DFT results

Compound  Space group  Method  Density of states within about 0.4 eV of the Fermi level [states/eV per atom]
Ge2 Ta1 Ti1 V2  P4mm  PBEsol  0.531
Cr3Si-type Nb$_3$Rh  -  LDA  0.943